Calculated properties

| compound | symmetry | theory | remark | formation enthalpy [eV atom⁻¹] |
|---|---|---|---|---|
| Lu4PdCd | F-43m | PBEsol | - | -0.45 |
| TlGaAlSb3 | Imm2 | PW91 | - | -0.07 |
| Ba1 O9 Sr2 Zr3 | P-3m1 | MACE-MPA-0+D3(BJ) (machine-learned potential) | - | -3.44 |
| WMoPt2 | Pmm2 | PBEsol | - | -0.32 |
| Al3 Lu2 Zr3 | Amm2 | PBE | - | -0.12 |
| Ge6 O8 Si1 | P6_3mc | PBE | - | -1.45 |
| V1 Y1 Zr2 | P3m1 | LDA | doubtful: it includes the strain energy of another functional's geometry | 0.35 |
| ordered Ta0.5Nb0.5Ru | P4/mmm | LAK | - | -0.39 |